Calculated properties

| compound | symmetry | theory | highest spin magnetic moment among all atomic sites [μB] |
|---|---|---|---|
| SrNi2As2O8 | R-3 | GGA-PBEsol | 1.563 |